Simulation summary

When Li4SO3H4 in Pm is calculated with AM05, the electron effective mass is 0.51 m_0.

We ran DFT-LDA on a two-dimensional (2D) nanosheet of S4SnTe in No. 12 (2-layer slab) and found that its electron effective mass is 0.38 m_0.

We ran GLLB-SC on ordered GaTe0.5S0.5 in No. 12 (remark: doubtful) and found that its electron effective mass is 0.32 m_0.

We ran r²SCAN+rVV10 on a two-dimensional (2D) nanosheet of InSbSe in No. 6 (4-layer slab) (remark: doubtful: the gap is so narrow that the bands may be inverted) and found that its electron effective mass is 0.29 m_0.

When HgZn4Te5 in I-4m2 is calculated with GGA-PBEsol, the electron effective mass is 0.06 m_0.

When SbNO in Cc is calculated with GGA-PBEsol, the electron effective mass is 0.47 m_0.

We ran rVV10 on a sheet of WMoSe2Te2 in Cm (2 layers) and found that its electron effective mass is 0.52 m_0.

When CdAlSbSe in R3m is calculated with r²SCAN+D4, the electron effective mass is 0.13 m_0.

When Ag2HgS3SeSi in No. 8 is calculated with r²SCAN, the electron effective mass is 0.18 m_0.

We ran r²SCAN+SOC on MgPb2S3 in P-3m1 and found that its electron effective mass is 0.33 m_0.

When a two-dimensional (2D) nanosheet of As5P in No. 39 (1 ML) is calculated with rev-vdW-DF2, the electron effective mass is 0.30 m_0.

We ran HSE06+D3 on a two-dimensional (2D) nanosheet of Br4MgPb in No. 10 (1 ML) and found that its electron effective mass is 0.38 m_0.

When Al2AsBP2 in No. 156 is calculated with r²SCAN, the electron effective mass is 0.35 m_0.

When a sheet of InSiTeS2 is calculated with HSEsol, the electron effective mass is 0.50 m_0.

We ran r²SCAN+rVV10 on ordered ZrSnS3.5Se0.5 in No. 6 (remark: doubtful: the gap is so narrow that the bands may be inverted) and found that its electron effective mass is 0.53 m_0.

When Hf2S4Se2Sn in No. 8 is calculated with mTASK (remark: doubtful), the electron effective mass is 0.68 m_0.

We ran r²SCAN+D3(BJ) on Bi6Se4S2Te3 in Cm and found that its electron effective mass is 0.18 m_0.

We ran GGA-PBEsol on ordered InTa0.5Nb0.5O4 in No. 3 and found that its electron effective mass is 1.14 m_0.

We ran HSE06+D3 on a two-dimensional (2D) nanosheet of Se2Te in No. 12 (4-layer slab) and found that its electron effective mass is 0.24 m_0.

When Al2AsCuSe2 in No. 22 is calculated with r²SCAN, the electron effective mass is 0.21 m_0.

When AlGaMgS2SeTe in No. 1 is calculated with r²SCAN, the electron effective mass is 0.29 m_0.

We ran HSE on As2BeK2Rb2 in No. 166 and found that its electron effective mass is 0.27 m_0.

We ran LDA+U on CaCdO7V2 in No. 5 (remark: doubtful) and found that its electron effective mass is 1.92 m_0.

When Al5As6In in No. 5 is calculated with HSEsol (remark: doubtful), the electron effective mass is 0.31 m_0.